Computed values

In-Ga-Zn oxide (amorphous, 2:1:2 metal atomic ratio), O atom (bonded to 1 In and 3 Zn; 2.68 Å from the defect) at an O vacancy holding one H (charge +1; as H on metal; the missing O was bonded to 1 In and 3 Zn; nearest metals Zn at 1.9 Å, Zn at 2.3 Å, Zn at 2.5 Å, In at 2.8 Å and Zn at 3.8 Å) / HSE06 on r2SCAN geometries (remark: such values missed their lab check; a learned potential made the glass) / quadrupole coupling C_Q of ¹⁷O 3.03 MHz